formula & symmetry & theory & volume [Å³ per atom] \\
\hline
Mn$_{4}$GaSnC$_{2}$ & P-6m2, no. 187 & r2SCAN meta-GGA & 12.4 \\